Relaxed structures from a DFT study of Ca on In's site in In2O3 (Ia-3)

They can include metastable forms and reference structures, such as a clean host or a free molecule. Learned potentials proposed many of the starting structures, and made any amorphous part.

A periodic cell (CaIn63O96, charge -1), relaxed in HSE06:
160
Lattice="0 -10.157 -10.157 0 -10.157 10.157 -10.157 0 10.157" pbc="T T T"
In -2.204 -10.142 -7.617
In -0.021 -7.61 -7.274
O -0.966 -11.575 -6.385
O -1.425 -8.812 -6.01
In -2.534 -12.345 -5.075
In -0.001 -10.153 -5.075
In 0 -5.079 -5.079
O -1.421 -13.89 -4.105
O -3.663 -8.81 -4.1
O -4.105 -11.578 -3.733
O -0.971 -6.495 -3.728
O -1.34 -11.125 -3.638
In 0.001 -12.692 -2.884
In -2.188 -15.232 -2.534
In -2.884 -10.157 -2.535
In -2.194 -5.071 -2.534
In -5.075 -12.691 -2.188
In -0.002 -7.617 -2.194
O -3.733 -14.262 -1.421
O -6.385 -11.123 -1.418
O -1.343 -9.184 -1.418
O -0.968 -13.795 -1.341
O -4.106 -8.731 -1.341
O -0.978 -3.657 -1.339
O -1.418 -16.542 -0.966
O -3.638 -11.498 -0.968
O -1.425 -6.426 -0.972
In -2.535 -13.041 0
In -7.617 -12.362 0.014
In -5.074 -10.158 0.004
In 0 -10.157 0
In -2.54 -7.963 0.002
In -5.078 -5.079 0
In -0.004 -5.083 0.001
In -2.547 -2.883 0.021
Ca 0 0 0
O -3.668 -16.576 0.965
O -1.418 -11.5 0.973
O -6.5 -8.818 0.978
O -3.662 -6.429 0.971
O -1.503 -1.402 1.07
O -4.099 -13.82 1.347
O -6.009 -11.582 1.344
O -0.973 -8.74 1.343
O -1.07 -18.811 1.401
O -1.341 -14.264 1.425
O -3.731 -9.186 1.424
O -6.421 -6.052 1.415
O -1.344 -4.148 1.425
O -4.121 -3.671 1.352
O -8.755 -11.227 1.503
In -5.085 -7.624 2.194
In -0.015 -2.54 2.205
In -2.884 -15.241 2.536
In -7.274 -10.178 2.547
In -2.194 -10.159 2.54
In -2.887 -5.087 2.542
In -5.07 -12.699 2.887
In -0.001 -7.622 2.884
In -5.072 -2.536 2.884
O -4.111 -16.658 3.733
O -1.352 -16.193 3.671
O -6.423 -14.268 3.656
O -9.192 -13.825 3.738
O -0.971 -11.582 3.731
O -3.728 -11.128 3.662
O -8.818 -9.179 3.657
O -6.051 -8.742 3.735
O -4.112 -6.501 3.735
O -1.347 -6.057 3.663
O -6.422 -4.113 3.656
O -3.738 -0.965 3.668
O -3.655 -13.892 4.112
O -6.486 -11.509 4.12
O -1.425 -8.816 4.106
O -8.742 -6.422 4.105
O -3.656 -3.733 4.111
In -2.542 -17.427 5.087
In -5.08 -15.237 5.076
In -7.621 -13.042 5.072
In -2.533 -12.351 5.085
In -5.078 -10.157 5.078
In -7.623 -7.963 5.071
In -2.536 -7.273 5.084
In -5.077 -5.077 5.08
In 0 -5.079 5.078
In -7.615 -2.887 5.07
In -5.078 0 5.078
O -6.501 -16.581 6.046
O -3.671 -8.806 6.036
O -6.501 -6.422 6.044
O -1.415 -13.892 6.051
O -8.731 -11.498 6.05
O -6.044 -13.813 6.422
O -4.105 -11.572 6.421
O -9.185 -8.733 6.426
O -0.965 -6.489 6.419
O -6.046 -3.656 6.423
O -6.419 -19.349 6.489
O -3.735 -16.202 6.501
O -8.81 -14.257 6.494
O -1.339 -11.135 6.5
O -6.429 -9.186 6.494
O -3.733 -6.046 6.501
O -8.805 -4.121 6.486
In -5.084 -17.778 7.272
In -5.087 -7.615 7.27
In -7.27 -15.227 7.615
In -7.963 -10.155 7.616
In -2.883 -10.136 7.61
In -7.272 -5.073 7.621
In -10.142 -17.774 7.952
In -5.071 -12.691 7.963
O -8.812 -16.167 8.732
O -3.735 -14.262 8.742
O -6.426 -11.128 8.732
O -1.401 -9.087 8.654
O -8.816 -6.05 8.731
O -6.036 -16.643 8.805
O -9.184 -11.575 8.813
O -4.147 -8.732 8.812
O -6.057 -6.494 8.81
O -9.087 -1.503 8.755
O -8.653 -18.912 9.087
O -6.494 -13.885 9.186
O -3.657 -11.496 9.178
O -8.739 -8.814 9.184
O -6.489 -3.738 9.192
In -7.61 -17.431 10.136
In -2.54 -7.952 10.142
In -10.153 -15.231 10.155
In -7.616 -12.351 10.155
In -5.082 -10.156 10.153
In -7.622 -7.273 10.156
In -5.078 -5.079 10.157
O -8.732 -13.888 11.128
O -6.519 -8.816 11.125
O -8.739 -3.772 11.123
O -9.179 -16.657 11.496
O -6.05 -11.583 11.497
O -9.189 -6.519 11.497
O -8.814 -11.13 11.574
O -3.772 -9.192 11.575
O -6.424 -6.052 11.578
In -5.081 -7.623 12.345
In -10.155 -12.697 12.351
In -7.963 -15.242 12.69
In -7.273 -10.158 12.692
In -7.968 -5.082 12.691
O -8.816 -9.189 13.795
O -9.186 -13.819 13.885
O -6.052 -8.736 13.89
O -6.494 -11.504 14.256
O -8.736 -6.424 14.261
In -10.155 -10.161 15.231
In -7.622 -7.969 15.232
O -8.732 -11.502 16.166
O -9.191 -8.739 16.542
In -10.136 -12.704 17.431
In -7.952 -10.172 17.773

A periodic cell (CaIn63O96, charge +1, net moment 2 μB), relaxed in HSE06:
160
Lattice="0 -10.157 -10.157 0 -10.157 10.157 -10.157 0 10.157" pbc="T T T"
In -2.177 -10.178 -7.614
O -0.969 -11.591 -6.423
O -1.422 -8.818 -6.051
In -2.546 -12.357 -5.08
In -0.005 -10.16 -5.088
In 0 -5.078 -5.079
O -1.396 -13.892 -4.119
O -3.654 -8.815 -4.097
O -4.127 -11.563 -3.743
O -1.354 -11.139 -3.664
O -0.982 -6.495 -3.736
In -0.004 -12.69 -2.886
In -2.097 -15.257 -2.582
In -2.892 -10.175 -2.544
In -2.204 -5.073 -2.539
In -5.214 -12.619 -2.265
In -0.045 -7.637 -2.219
O -3.781 -14.231 -1.713
O -6.439 -11.065 -1.411
O -1.362 -9.207 -1.415
O -1.039 -13.795 -1.327
O -4.113 -8.781 -1.336
O -0.976 -3.658 -1.345
O -1.411 -16.558 -0.976
O -3.676 -11.604 -0.991
O -1.445 -6.433 -0.969
In -7.642 -12.352 -0.014
In -5.084 -10.168 0.017
In 0 -10.157 0
In -2.551 -7.968 0.006
In -5.079 -5.078 0
In -0.015 -5.086 -0.016
In -2.545 -2.882 -0.005
In 0 0 0
In -2.469 -12.974 0.081
O -1.389 -11.457 1.003
O -6.498 -8.818 0.982
O -3.665 -6.429 0.988
O -1.418 -1.354 0.964
O -3.575 -16.638 1.068
O -3.986 -13.745 1.34
O -6.051 -11.595 1.333
O -0.962 -8.715 1.344
O -4.109 -3.652 1.344
O -0.957 -18.907 1.35
O -1.283 -14.246 1.444
O -8.813 -11.141 1.417
O -3.73 -9.2 1.423
O -6.416 -6.055 1.419
O -1.34 -4.122 1.42
In -5.081 -7.621 2.204
In -0.01 -2.537 2.183
In -2.846 -15.23 2.546
In -7.274 -10.169 2.537
In -2.887 -5.076 2.542
In -2.186 -10.137 2.563
In -5.04 -12.687 2.863
In -10.152 -7.619 2.886
In -5.08 -2.53 2.878
O -6.394 -14.31 3.57
O -6.413 -4.104 3.633
O -1.324 -16.207 3.665
O -0.958 -11.57 3.743
O -3.723 -11.115 3.667
O -8.81 -9.196 3.654
O -6.046 -8.748 3.735
O -1.341 -6.049 3.651
O -3.731 -0.976 3.662
O -4.076 -16.66 3.783
O -9.188 -13.79 3.754
O -4.104 -6.504 3.766
O -3.661 -13.891 4.109
O -6.485 -11.529 4.096
O -1.415 -8.808 4.117
O -8.729 -6.425 4.108
O -3.654 -3.74 4.113
In -2.527 -17.435 5.097
In -5.067 -15.244 5.078
In -7.611 -13.035 5.08
In -2.537 -12.349 5.083
In -5.078 -10.157 5.078
In -7.62 -7.965 5.074
In -2.546 -7.279 5.077
In -5.09 -5.069 5.079
In 0 -5.078 5.078
In -7.63 -2.879 5.06
In -5.079 0 5.078
O -6.503 -16.573 6.044
O -1.429 -13.889 6.049
O -8.742 -11.506 6.039
O -6.496 -6.423 6.047
O -3.672 -8.784 6.061
O -6.053 -13.81 6.391
O -4.111 -11.565 6.422
O -9.199 -8.744 6.414
O -0.969 -6.524 6.403
O -6.081 -3.653 6.374
O -6.426 -19.337 6.495
O -3.744 -16.21 6.524
O -8.816 -14.265 6.505
O -1.347 -11.118 6.502
O -6.434 -9.198 6.489
O -8.833 -4.107 6.491
O -3.763 -6.004 6.587
In -5.077 -17.784 7.279
In -0.005 -12.694 7.271
In -5.117 -7.626 7.294
In -7.27 -15.237 7.615
In -7.972 -10.177 7.594
In -2.883 -10.145 7.62
In -7.311 -5.083 7.611
In -10.147 -17.777 7.973
In -5.076 -12.692 7.953
O -8.817 -16.192 8.737
O -3.741 -14.259 8.738
O -6.427 -11.114 8.734
O -1.344 -9.173 8.74
O -8.874 -6.067 8.712
O -6.048 -16.662 8.813
O -9.195 -11.599 8.813
O -4.106 -8.719 8.824
O -6.171 -6.569 8.817
O -9.2 -1.407 8.806
O -6.582 -3.675 9.089
O -8.739 -18.96 9.193
O -6.492 -13.885 9.169
O -3.659 -11.495 9.175
O -8.768 -8.857 9.154
In -5.073 -10.146 10.14
In -7.688 -7.34 10.075
In -7.612 -17.432 10.162
In -10.142 -15.228 10.173
In -7.606 -12.345 10.151
In -2.515 -7.961 10.171
Ca -5.079 -5.078 10.157
O -8.712 -13.881 11.126
O -6.481 -8.71 11.148
O -8.746 -3.756 11.133
O -9.181 -16.656 11.501
O -6.044 -11.532 11.493
O -9.118 -6.518 11.484
O -8.795 -11.107 11.572
O -3.718 -9.249 11.568
O -6.376 -6.083 11.87
In -10.113 -12.676 12.376
In -4.943 -7.695 12.422
In -7.953 -15.241 12.696
In -7.265 -10.139 12.701
In -8.059 -5.056 12.739
In -10.152 -7.624 13.043
O -8.803 -9.174 13.821
O -9.175 -13.818 13.893
O -6.03 -8.751 13.9
O -6.503 -11.498 14.254
O -8.761 -6.421 14.276
In -10.152 -10.154 15.245
In -7.611 -7.957 15.236
O -8.735 -11.495 16.207
O -9.188 -8.723 16.579
In -7.98 -10.136 17.771

A periodic cell (CaIn63O96, net moment 1 μB), relaxed in HSE06:
160
Lattice="0 -10.157 -10.157 0 -10.157 10.157 -10.157 0 10.157" pbc="T T T"
In -2.177 -10.18 -7.613
In 0 -7.615 -7.276
O -0.97 -11.586 -6.424
O -1.424 -8.813 -6.051
In -2.548 -12.353 -5.071
In -0.007 -10.158 -5.085
O -1.417 -13.888 -4.116
O -3.658 -8.814 -4.1
O -4.116 -11.575 -3.734
O -1.348 -11.127 -3.659
O -0.979 -6.493 -3.736
In -0.001 -12.698 -2.888
In -2.197 -15.22 -2.546
In -2.896 -10.159 -2.534
In -2.199 -5.071 -2.538
In -0.005 -17.768 -2.194
In -5.097 -12.695 -2.2
In -0.037 -7.631 -2.216
O -3.676 -14.165 -1.508
O -6.423 -11.098 -1.425
O -1.357 -9.186 -1.421
O -0.935 -13.812 -1.343
O -4.115 -8.717 -1.337
O -0.972 -3.654 -1.345
O -1.422 -16.571 -0.976
O -3.661 -11.467 -0.962
O -1.435 -6.422 -0.966
Ca -5.024 -15.244 -0.038
In -2.533 -13.028 -0.015
In -7.622 -12.356 -0.021
In -5.083 -10.151 -0.001
In -0.019 -10.174 -0.009
In -2.552 -7.958 0.002
In -0.005 -5.08 -0.014
In -2.544 -2.882 -0.006
O -1.413 -11.494 0.97
O -6.503 -8.81 0.973
O -3.665 -6.413 0.973
O -1.417 -1.356 0.963
O -3.573 -16.659 1.087
O -6.055 -11.581 1.336
O -0.964 -8.724 1.339
O -4.113 -3.644 1.339
O -0.956 -18.914 1.351
O -1.303 -14.263 1.419
O -4.009 -13.754 1.392
O -8.813 -11.142 1.412
O -3.732 -9.18 1.427
O -6.421 -6.049 1.415
O -1.341 -4.121 1.417
In -5.083 -7.617 2.195
In -0.008 -2.537 2.184
In -2.857 -15.218 2.545
In -7.274 -10.168 2.531
In -2.193 -10.157 2.538
In -2.89 -5.077 2.538
In -5.048 -12.69 2.868
In -0.004 -7.628 2.885
In -5.079 -2.53 2.881
O -6.413 -14.304 3.596
O -1.344 -6.052 3.646
O -6.415 -4.105 3.639
O -1.331 -16.202 3.667
O -0.965 -11.575 3.732
O -3.726 -11.118 3.666
O -8.813 -9.195 3.651
O -6.051 -8.749 3.73
O -4.11 -6.502 3.736
O -3.732 -0.973 3.666
O -4.086 -16.66 3.79
O -9.206 -13.797 3.754
O -3.665 -13.893 4.141
O -6.49 -11.527 4.098
O -1.421 -8.813 4.11
O -8.733 -6.425 4.101
O -3.654 -3.737 4.103
In -2.53 -17.43 5.096
In -5.071 -15.238 5.084
In -7.616 -13.041 5.075
In -2.538 -12.349 5.082
In -5.079 -10.163 5.074
In 0 -10.157 5.081
In -7.621 -7.966 5.068
In -2.552 -7.277 5.081
In -5.081 -5.078 5.078
In -0.022 -5.083 5.095
In -7.615 -2.887 5.074
In -5.082 -0.013 5.096
O -6.505 -16.573 6.042
O -8.74 -11.506 6.036
O -6.506 -6.425 6.038
O -1.419 -13.888 6.051
O -3.668 -8.817 6.052
O -6.056 -13.81 6.403
O -4.112 -11.576 6.424
O -9.196 -8.739 6.412
O -0.986 -6.501 6.421
O -6.05 -3.66 6.392
O -6.427 -19.333 6.498
O -3.74 -16.204 6.525
O -8.811 -14.267 6.49
O -1.346 -11.124 6.499
O -6.433 -9.201 6.484
O -3.75 -6.061 6.509
O -8.821 -4.11 6.49
In -5.079 -17.77 7.277
In -5.105 -7.628 7.274
In -7.276 -15.233 7.615
In -7.971 -10.172 7.594
In -2.884 -10.15 7.616
In -7.291 -5.08 7.614
In -5.078 -12.691 7.956
O -8.812 -16.205 8.73
O -3.739 -14.257 8.737
O -6.423 -11.109 8.736
O -1.344 -9.185 8.738
O -8.867 -6.061 8.713
O -6.056 -16.645 8.809
O -9.181 -11.583 8.804
O -4.104 -8.72 8.82
O -6.165 -6.586 8.802
O -9.197 -1.414 8.806
O -6.578 -3.698 9.106
O -8.74 -18.965 9.185
O -6.496 -13.876 9.173
O -3.658 -11.496 9.177
O -8.77 -8.854 9.158
In -5.074 -10.144 10.139
In -7.68 -7.338 10.07
In -7.619 -17.429 10.155
In -10.147 -15.228 10.154
In -5.083 -15.23 10.155
In -7.615 -12.34 10.154
In -2.513 -7.965 10.169
In -10.152 -0.003 10.152
O -8.71 -13.883 11.127
O -8.742 -3.754 11.138
O -6.483 -8.712 11.152
O -9.184 -16.656 11.497
O -6.048 -11.532 11.496
O -9.115 -6.521 11.486
O -8.807 -11.11 11.572
O -3.719 -9.259 11.568
O -6.38 -6.095 11.858
In -10.147 -12.695 12.349
In -4.943 -7.701 12.429
In -7.959 -15.233 12.692
In -7.272 -10.145 12.703
In -8.059 -5.06 12.748
O -8.805 -9.177 13.819
O -9.18 -13.812 13.889
O -6.033 -8.76 13.904
O -6.503 -11.502 14.258
O -8.77 -6.426 14.281
In -10.154 -15.231 15.23
In -7.616 -7.96 15.239
O -8.734 -11.498 16.202
O -9.191 -8.73 16.578
In -10.155 -12.696 17.425
In -7.966 -10.151 17.774

A periodic cell (CaIn63O96, charge -1), relaxed in HSE06:
160
Lattice="0 -10.157 -10.157 0 -10.157 10.157 -10.157 0 10.157" pbc="T T T"
In -2.203 -10.142 -7.62
In -0.019 -7.609 -7.277
O -0.964 -11.574 -6.389
O -1.423 -8.811 -6.013
In -2.533 -12.344 -5.079
In 0 -10.152 -5.078
O -1.419 -13.889 -4.108
O -3.661 -8.809 -4.103
O -4.103 -11.577 -3.736
O -0.969 -6.494 -3.731
O -1.339 -11.124 -3.641
In -2.187 -15.232 -2.538
In -2.882 -10.156 -2.538
In -2.192 -5.071 -2.537
In -5.074 -12.69 -2.191
In 0 -7.616 -2.197
O -3.731 -14.261 -1.424
O -6.383 -11.122 -1.422
O -1.342 -9.183 -1.421
O -0.966 -13.794 -1.344
O -4.105 -8.731 -1.344
O -0.976 -3.656 -1.342
O -1.416 -16.541 -0.969
O -3.636 -11.497 -0.971
O -1.423 -6.425 -0.975
In -2.533 -13.041 -0.003
In -7.615 -12.361 0.011
In -5.073 -10.158 0.001
In -2.539 -7.962 -0.001
In -0.002 -5.082 -0.002
In -2.545 -2.882 0.018
O -3.666 -16.575 0.961
O -1.416 -11.5 0.97
O -6.498 -8.817 0.975
O -3.661 -6.428 0.968
O -1.502 -1.401 1.066
O -4.098 -13.819 1.344
O -6.008 -11.581 1.341
O -0.971 -8.739 1.34
O -4.119 -3.671 1.349
O -1.068 -18.81 1.398
O -1.339 -14.263 1.422
O -3.729 -9.185 1.421
O -6.42 -6.051 1.411
O -1.343 -4.147 1.422
O -8.754 -11.226 1.5
In -5.084 -7.623 2.19
In -0.013 -2.539 2.201
In -2.883 -15.241 2.533
In -7.272 -10.177 2.544
In -2.192 -10.158 2.537
In -2.886 -5.086 2.538
In -5.068 -12.698 2.884
In -5.071 -2.535 2.881
O -4.109 -16.657 3.73
O -1.35 -16.192 3.668
O -6.422 -14.267 3.653
O -9.191 -13.824 3.735
O -0.97 -11.581 3.728
O -3.726 -11.127 3.659
O -8.816 -9.178 3.653
O -6.05 -8.741 3.732
O -4.111 -6.501 3.732
O -1.346 -6.056 3.66
O -6.42 -4.112 3.652
O -3.736 -0.964 3.665
O -3.654 -13.891 4.109
O -6.484 -11.508 4.117
O -1.424 -8.815 4.103
O -8.74 -6.421 4.102
O -3.654 -3.733 4.108
In -2.54 -17.426 5.084
In -5.079 -15.237 5.073
In -7.619 -13.041 5.069
In -2.532 -12.35 5.082
In -5.077 -10.156 5.075
In -7.622 -7.963 5.068
In -2.534 -7.272 5.081
In -5.075 -5.076 5.077
In -7.613 -2.887 5.067
O -6.499 -16.58 6.042
O -1.413 -13.892 6.048
O -8.73 -11.497 6.047
O -3.669 -8.805 6.033
O -6.5 -6.421 6.041
O -6.043 -13.812 6.419
O -4.104 -11.571 6.418
O -9.184 -8.732 6.423
O -0.963 -6.488 6.415
O -6.044 -3.655 6.42
O -6.417 -19.349 6.486
O -3.733 -16.201 6.498
O -8.808 -14.256 6.491
O -1.337 -11.135 6.497
O -6.427 -9.185 6.491
O -3.732 -6.045 6.498
O -8.803 -4.12 6.483
In -5.083 -17.777 7.269
In -10.155 -12.691 7.269
In -5.085 -7.615 7.267
In -7.268 -15.226 7.612
In -7.961 -10.154 7.613
In -2.881 -10.135 7.607
In -7.27 -5.072 7.618
In -10.14 -17.773 7.949
In -5.07 -12.69 7.96
O -8.811 -16.166 8.729
O -3.733 -14.262 8.739
O -6.424 -11.127 8.729
O -1.4 -9.086 8.651
O -8.814 -6.05 8.728
O -6.035 -16.642 8.802
O -9.182 -11.574 8.81
O -4.146 -8.731 8.809
O -6.055 -6.493 8.806
O -9.085 -1.502 8.752
O -8.652 -18.912 9.084
O -6.493 -13.884 9.183
O -3.655 -11.495 9.175
O -8.738 -8.813 9.181
O -6.487 -3.737 9.189
In -7.608 -17.43 10.133
In -5.081 -10.155 10.15
In -2.538 -7.952 10.139
In -10.151 -15.231 10.152
In -5.077 -15.235 10.154
In -7.615 -12.35 10.152
In -10.155 -10.156 10.154
In -7.62 -7.272 10.153
In -5.077 -5.078 10.154
O -8.731 -13.888 11.125
O -6.517 -8.816 11.122
O -8.737 -3.771 11.12
O -9.177 -16.657 11.493
O -6.049 -11.582 11.494
O -9.187 -6.518 11.494
O -8.812 -11.129 11.571
O -3.77 -9.191 11.572
O -6.422 -6.051 11.574
In -10.153 -12.697 12.348
In -5.08 -7.622 12.342
In -7.961 -15.242 12.687
In -7.271 -10.157 12.689
In -7.967 -5.081 12.688
In -10.156 -7.621 13.038
O -8.814 -9.188 13.792
O -9.184 -13.819 13.882
O -6.05 -8.735 13.887
O -6.492 -11.503 14.253
O -8.734 -6.423 14.258
In -10.155 -15.235 15.232
In -10.154 -10.16 15.228
In -5.077 -10.156 15.232
In -7.621 -7.968 15.229
In -10.155 -5.078 15.232
O -8.73 -11.501 16.163
O -9.189 -8.738 16.539
In -10.134 -12.703 17.428
In -7.951 -10.171 17.77
Ca -10.155 -10.156 20.311
